Simulation summary

- Ti₄O₅ (space group I4/m, #87), In_Ti defect, 1 out of 16: HSE06 substitution energy 4.48 eV
- La₂Ir₃PdAl₄ (space group P4̄m2, #115), Cd_Pd defect, 1 out of 4: r2SCAN substitution energy 2.04 eV
- pyrochlore-type In₂Si₂O₇, Pb_In defect, 1 out of 8: HSE06 (remark: doubtful: it includes the strain energy of another functional's geometry) substitution energy 3.43 eV
- TaSi₂ (space group P3₂12, #153), Li_Si defect, 1 out of 18: MACE-MPA-0 (machine-learned potential) substitution energy 1.07 eV
- CdSn₃Te₄ (space group P4/mmm, #123), Sb_Sn defect (site 1 of 2), 1 out of 12: PBEsol substitution energy 0.67 eV
- ilmenite-type NiTiO₃, Bi_Ti defect, 1 out of 8: LDA (remark: not the ground state; doubtful: it includes the strain energy of another functional's geometry) substitution energy 7.36 eV
- VNi₂Si₃ (space group R3m, #160), As_Si defect (site 2 of 3), 1 out of 12: HSE06 substitution energy 0.72 eV
- Mn₆FeGaN₂ (space group Fm3̄m, #225), P_N defect, 1 out of 8: MACE-MPA-0 (machine-learned potential) substitution energy 1.86 eV
- Pb₇SnS₈ (space group I4/mmm, #139), Sb_Pb defect (site 1 of 2), 1 out of 14: MS-PBEl (remark: doubtful: it includes the strain energy of another functional's geometry) substitution energy 1.36 eV
- SrMgZnGa₂ (space group I4̄m2, #119), Cd_Ga defect, 1 out of 10: HSE06 substitution energy 0.57 eV
- ZnTe (space group P6₄22, #181), Mo_Zn defect, 1 out of 12: r2SCAN (remark: doubtful) substitution energy 2.40 eV
- CaCu2O4 (space group Pmna), Cd substituting for Cu, 1 in 8: r2SCAN+D4 (remark: doubtful: it includes the strain energy of another functional's geometry) substitution energy 0.70 eV
- InAlO₃ (space group R3, #146), Si_Al defect (site 2 of 2), 1 out of 8: r2SCAN substitution energy 2.62 eV
- Ga₄Al₃As₇ (space group Imm2, #44), S_As defect (site 4 of 7), 1 out of 14: r2SCAN+D3(BJ) substitution energy 0.57 eV
- MgLaSn (space group P6₃/mmc, #194), In_Mg defect, 1 out of 12: r2SCAN substitution energy 0.06 eV
- NbMoCr₄ (space group F4̄3m, #216), Re_Mo defect, 1 out of 4: r2SCAN substitution energy -0.21 eV